First-principles data

| Crystal | Space group | Case | Method | Remark | Result |
|---|---|---|---|---|---|
| Fm$\bar{3}$m PbS(100)/R$\bar{3}$ Ba$_2$BiSbO$_6$(01$\bar{1}$2) junction | - | - | r2SCAN+rVV10 | - | work of separation 1.03 J/m²; interface dipole 0.25 eV |
| CoFe$_3$Zr$_2$ | R$\bar{3}$m, no. 166 | - | r2SCAN with spin–orbit coupling | - | orbital moments (spins along c, Zr) -0.021 μB; orbital moments (spins along c, Fe) 0.050 μB; orbital moments (spins along a, Zr) -0.021 μB; orbital moments (spins along a, Fe) 0.052 μB |
| P4$_1$2$_1$2 SiO$_2$(001)/Fm$\bar{3}$m PbTe(100) junction | - | - | r2SCAN+rVV10 | - | shortest distance across 3.43 Å |
| C$_2$PdRb$_2$ | P$\bar{3}$m1, no. 164 | temperature: 300 K | r²SCAN | - | frequency below which heat is carried (50%) 69 cm-1; frequency below which heat is carried (90%) 372 cm-1 |
| IrO$_4$Ta | I4$_1$md, no. 109 | 193Ir Mössbauer effect | r²SCAN | - | quadrupole splitting (Ir) -3.46 mm/s; field gradient Vzz (Ir) -21.9 ×10²¹ V/m²; field gradient's asymmetry (Ir) 0.41 |
| AuBaLaS$_3$ | Pnma, no. 62 | - | r2SCAN+rVV10 | - | field gradient Vzz (Au) -12.6 ×10²¹ V/m²; field gradient's asymmetry (Au) 0.72; quadrupole coupling size (Au) 166 MHz; highest NQR line (Au) 90.0 MHz |
| Co$_2$GaMn | P4/mmm, no. 123 | - | r2SCAN with spin–orbit coupling | - | magnetic anisotropy constant -0.076 MJ/m³; magnetic anisotropy energy -0.0073 meV per magnetic atom |
| Mn$_2$Si$_2$Zr | I4/mmm, no. 139 | - | r2SCAN with spin–orbit coupling | - | magnetic anisotropy energy 0.14 meV per magnetic atom |
| c-AsB | - | B$_{i}$, at the allowed chemical potentials that minimize its formation energy | r2SCAN with HSE06 band edges | further charges may be stable | formation energy with Fermi level at valence band top (charge +1) 4.60 eV; formation energy with Fermi level at valence band top (charge 0) 5.64 eV; formation energy with Fermi level at valence band top (charge -1) 6.87 eV |
| coccinite (HgI$_2$) | - | - | r2SCAN+rVV10 | - | field gradient Vzz (Hg) -3.22 ×10²¹ V/m²; field gradient's asymmetry (Hg) 0.00; quadrupole coupling size (Hg) 30.2 MHz; highest NQR line (Hg) 15.1 MHz |
| BaO$_3$PdSr | C2/m, no. 12 | p-type conduction | HSE06 with spin–orbit coupling | - | Seebeck coefficient at 300 K (doping 1e+18 per cm³) 712 μV/K; Seebeck coefficient at 300 K (doping 1e+19 per cm³) 514 μV/K; Seebeck coefficient at 300 K (doping 1e+20 per cm³) 318 μV/K; Seebeck coefficient at 300 K (doping 1e+21 per cm³) 134 μV/K |
| C$_4$CoY$_2$ | Ibam, no. 72 | - | r²SCAN | - | Curie Weiss temperature 180 K |